DFT results

Formula & System & Method & Remark & Quadrupole coupling C_Q of ⁶⁷Zn [MHz] \\
\hline
amorphous InGaZnO₄ with a low mass density of 5.53 g cm⁻³ & Zn atom (bonded to 5 O at 1.97 to 2.42 Å), defect-free, quenched sample 1 & LAK on r2SCAN geometries & such values missed their lab check; a learned potential made the glass & 16.2 \\